Crystal  System  Theory  Remark  Onset of the O K-edge absorption (where the cross-section reaches 0.25 Mb) [eV]  Centroid of the O K-edge absorption (over 528 to 548 eV) [eV]  Peak energy of the O K-edge absorption (1st of 3 peaks) [eV]  Peak energy of the O K-edge absorption (2nd of 3 peaks) [eV]  Peak energy of the O K-edge absorption (3rd of 3 peaks) [eV]
non-crystalline In–Ga–Zn oxide with [In]:[Ga]:[Zn] = 4:2:3  O atom (of a hydroxyl; neighbours Zn at 2.02 Å (which has 4 O), In at 2.29 Å (6 O), Zn at 2.32 Å (5 O); H at 0.970 Å; 0.97 Å from the defect) at interstitial H (charge +1; as a hydroxyl; nearest metals Zn at 2.3 Å, Zn at 2.6 Å, Zn at 2.7 Å, In at 2.8 Å and In at 2.8 Å), broadened by 1 eV, energy scale aligned to the experimental peak of ZnO  r2SCAN with half a core hole  such values missed their lab check; a learned potential made the glass  533.58  539.81  536.2  539.6  542.2